amorphous Ga-Zn-O with Ga:Zn = 1:2, Zn atom (bonded to 5 O; 2.62 Å from the defect) at an O vacancy (charge +2; the missing O was bonded to 4 Zn; nearest metals Zn at 2.2 Å, Zn at 2.6 Å, Zn at 2.8 Å, Ga at 3.1 Å and Zn at 3.3 Å) by r²SCAN (remark: such values missed their lab check; a learned potential made the glass; includes a lasting rearrangement of the glass) → ⁶⁷Zn NMR quadrupolar coupling parameter C_Q 21.8 MHz, quadrupole asymmetry parameter η 0.39
amorphous Ga-Zn oxide (Ga:Zn = 1:5), Zn atom (bonded to 4 O; 2.59 Å from the defect) at interstitial H (charge +1; as a hydroxyl; nearest metals Zn at 2.4 Å, Ga at 2.5 Å, Zn at 2.6 Å, Zn at 2.6 Å and Zn at 2.8 Å) by LAK on r2SCAN geometries (remark: such values missed their lab check; a learned potential made the glass; includes a lasting rearrangement of the glass) → ⁶⁷Zn NMR quadrupolar coupling parameter C_Q -18.9 MHz
amorphous In-Zn oxide (In:Zn = 1:2), Zn atom (bonded to 5 O; 2.62 Å from the defect) at interstitial H (charge +1; as a hydroxyl; nearest metals Zn at 2.5 Å, In at 2.6 Å, Zn at 2.6 Å, Zn at 2.6 Å and In at 3.0 Å) by HSE06 on r2SCAN geometries (remark: such values missed their lab check; a learned potential made the glass; includes a lasting rearrangement of the glass) → ⁶⁷Zn NMR quadrupolar coupling parameter C_Q 16.6 MHz
amorphous In-Zn-O with In:Zn = 1:5, Zn atom (bonded to 4 O; 3.75 Å from the defect) at interstitial H (charge -1; as a hydroxyl; nearest metals Zn at 2.3 Å, Zn at 2.5 Å, Zn at 2.5 Å, Zn at 2.5 Å and In at 2.8 Å) by HSE06 on r2SCAN geometries (remark: such values missed their lab check; a learned potential made the glass; it may ionize in a larger cell; metals trap two of the electrons, and in HSE06 such forms are almost never as stable as charge +1; includes a lasting rearrangement of the glass) → ⁶⁷Zn NMR quadrupolar coupling parameter C_Q -12.8 MHz
amorphous indium gallium zinc oxide with an atomic ratio of In:Ga:Zn = 2:1:3, Zn atom (bonded to 5 O; to 6 O without the defect; 2.38 Å from the defect) at an O vacancy (charge +2; the missing O was bonded to 2 In and 2 Zn; nearest metals Zn at 2.1 Å, In at 2.3 Å, In at 2.3 Å, Zn at 2.4 Å and Zn at 3.5 Å) by LAK on r2SCAN geometries (remark: such values missed their lab check; a learned potential made the glass) → ⁶⁷Zn NMR quadrupolar coupling parameter C_Q -22.4 MHz
amorphous Ga-Zn-O with Ga:Zn = 2:1, Zn atom (bonded to 4 O at 1.92 to 2.06 Å), quenched structure 7, no defects by r²SCAN (remark: such values missed their lab check; a learned potential made the glass) → ⁶⁷Zn NMR quadrupolar coupling parameter C_Q 16.6 MHz, quadrupole asymmetry parameter η 0.37
amorphous In-Zn oxide (In:Zn = 1:3), Zn atom (bonded to 4 O; 3.27 Å from the defect) at interstitial H (charge +1; as a hydroxyl; nearest metals Zn at 2.2 Å, Zn at 2.3 Å, Zn at 2.5 Å, Zn at 2.7 Å and Zn at 2.7 Å) by LAK on r2SCAN geometries (remark: such values missed their lab check; a learned potential made the glass) → ⁶⁷Zn NMR quadrupolar coupling parameter C_Q 27.6 MHz
amorphous Ga-Zn-O with Ga:Zn = 5:1, Zn atom (bonded to 5 O at 2.02 to 2.16 Å), quenched structure 8, no defects by HSE06 on r2SCAN geometries (remark: such values missed their lab check; a learned potential made the glass) → ⁶⁷Zn NMR quadrupolar coupling parameter C_Q 11.5 MHz
amorphous indium gallium zinc oxide with an atomic ratio of In:Ga:Zn = 1:3:6, Zn atom (bonded to 4 O; 3.90 Å from the defect) at interstitial H (charge +1; as a hydroxyl; nearest metals Zn at 2.4 Å, Zn at 2.4 Å, Zn at 2.5 Å, In at 2.8 Å and Ga at 2.8 Å) by HSE06 on r2SCAN geometries (remark: such values missed their lab check; a learned potential made the glass; includes a lasting rearrangement of the glass) → ⁶⁷Zn NMR quadrupolar coupling parameter C_Q 23.2 MHz
amorphous indium gallium zinc oxide with an atomic ratio of In:Ga:Zn = 5:1:3, Zn atom (bonded to 4 O; 2.78 Å from the defect) at interstitial H (charge -1; as H on metal; nearest metals In at 1.8 Å, In at 1.9 Å, Zn at 2.8 Å, Ga at 2.9 Å and Zn at 3.2 Å) by HSE06 on r2SCAN geometries (remark: such values missed their lab check; a learned potential made the glass; usually not the lowest form at this charge) → ⁶⁷Zn NMR quadrupolar coupling parameter C_Q -20.1 MHz
amorphous Ga-Zn-O with Ga:Zn = 1:1, Zn atom (bonded to 4 O; 2.76 Å from the defect) at an O vacancy holding one H (charge -1; as H on metal; the missing O was bonded to 2 Ga and 2 Zn; nearest metals Ga at 1.7 Å, Zn at 2.1 Å, Ga at 2.3 Å, Zn at 2.4 Å and Zn at 2.8 Å) by r²SCAN (remark: such values missed their lab check; a learned potential made the glass; it may ionize in a larger cell; metals trap two of the electrons) → ⁶⁷Zn NMR quadrupolar coupling parameter C_Q -14.1 MHz, quadrupole asymmetry parameter η 0.41